{"formula": "Cd7ZnSeTe7", "sg": "#8", "case": "S on the Te site (S_Te) (site 3 of 7), substitution level 1/21", "xc": "r2SCAN+D3(BJ)", "remark": "doubtful: it includes the strain energy of another functional's geometry", "substitution energy E_sub [eV]": -0.55}